DFT results

C₂NbSi₂Sn (space group Imm2) (at 3 GPa) was studied in PET-OMAD-S (machine-learned potential), where its average volume per atom equals 14.3 Å^3/atom.

BaSrTi2O6 (space group Fm-3m) (+1% biaxial strain in the (111) plane) was studied in PET-MAD-S 1.6 (machine-learned potential), where its average volume per atom equals 12.5 Å^3/atom.

GaHgRe₂ (space group P4/mmm) was studied in r²SCAN, where its average volume per atom equals 16.1 Å^3/atom.

B2 AlPd (space group Pm3̄m) was studied in EAM (force field), where its average volume per atom equals 16.1 Å^3/atom.